| Compound | Case | Theory | Remark | Thermochemical threshold energy at 0 K [eV] |
|---|---|---|---|---|
| gas-phase dissociative ionization e⁻ + Mo(MeCp)(CO)(NO) → Mo(CO)(NO) + MeCp⁺ + 2 e⁻ | - | r2SCAN-D4//ωB97X-D3(BJ) | not checked against measurements; the double hybrid and the other functionals disagree; a ground state's spin is unsure | 12.12 |
| the gas-phase ion-pair formation e⁻ + SiF3(NEtMe) → SiF2(NEtMe)⁺ + F⁻ + e⁻ | - | r2SCAN-D4//ωB97X-D3(BJ) | not checked against measurements | 10.64 |
| gas-phase negative ion formation via e⁻ + GaF2Br → GaFBr + F⁻ | - | PBE0-D3(BJ)//ωB97X-D3(BJ) | not checked against measurements | 1.72 |
| gas-phase EI fragmentation pathway IrCl(CO)3 + e⁻ → Ir(CO)3 + Cl⁺ + 2e⁻ | - | ωB97M-V//ωB97X-D3(BJ) | not checked against measurements | 17.03 |
| the gas-phase dissociative ionization e⁻ + GeH3(NHMe) → GeH2(NHMe)⁺ + H + 2 e⁻ | - | CCSD(T)//ωB97X-D3(BJ) | not checked against measurements | 9.98 |
| gas-phase ion-pair process e⁻ + RuH(PF3)2 → RuH(PF3)⁺ + PF3⁻ + e⁻ | - | PBE0-D3(BJ)//ωB97X-D3(BJ) | not checked against measurements | 9.68 |
| ionizing electron–ZrO(OH) collision producing ZrO + OH⁺ + 2e in the gas phase | - | CCSD(T)//ωB97X-D3(BJ) | not checked against measurements; a ground state's spin is unsure | 18.04 |
| gas-phase ion-pair formation e⁻ + GaMe(vinyl) → Ga(vinyl)⁺ + CH3⁻ + e⁻ | - | r2SCAN-D4//ωB97X-D3(BJ) | not checked against measurements | 9.29 |
| gas-phase dissociative electron attachment e⁻ + SiMe3I → SiMe2I⁻ + CH3 | - | ωB97M-V//ωB97X-D3(BJ) | not checked against measurements | 2.05 |
| electron-impact ion-pair formation from gas-phase W(N2) giving N2⁺ + W⁻ | - | r2SCAN-D4//ωB97X-D3(BJ) | not checked against measurements; includes a large, rough spin-orbit shift; a ground state's spin is unsure | 15.41 |
| gas-phase electron-impact dissociative ionization e + W(CO)4(PH3) → W(CO)4⁺ + PH3 + 2e | - | PBE0-D3(BJ)//ωB97X-D3(BJ) | not checked against measurements | 9.90 |
| ionizing electron–CH2OH collision producing CH2 + OH⁺ + 2e in the gas phase | parent molecule: hydroxymethyl radical | PBE0-D3(BJ)//ωB97X-D3(BJ) | not checked against measurements | 17.48 |